In3Pt2PdSc3 [P-62m]
functional: r2SCAN
G: 41.9 GPa
modulus of elasticity: 112 GPa
Poisson ratio: 0.34
crystallographic density D_x: 9.34 g cm⁻³
bulk modulus: 112 GPa
universal anisotropy factor A_U: 0.76

Gd3Os4Ge13 [Pm-3n], 155Gd Mössbauer spectrum
functional: r2SCAN
isomer shift δ at the Gd site referred to a source embedded in SmPd3: 0.56 mm/s
Gd quadrupole coupling constant: 8.71 mm/s
Gd-site V_zz: 19.8 ×10²¹ V/m²
electric field gradient asymmetry η at the gadolinium nucleus: 0.00

Cu6BaP2 [P4/mmm]
functional: r2SCAN
number of electrons in occupied 5p states per Ba atom: 6.0
centre of gravity of the occupied Ba 5p states with respect to the Fermi energy: -13.77 eV
number of electrons in occupied 3d states per Cu atom: 9.8
centre of gravity of the occupied Cu 3d states with respect to the Fermi energy: -3.08 eV
number of electrons in occupied 3p states per P atom: 4.4
centre of gravity of the occupied P 3p states with respect to the Fermi energy: -3.56 eV

Al13Os4 [C2/m]
functional: r2SCAN
ρλ along the worst axis: 58.6 ×10⁻¹⁶ Ω m²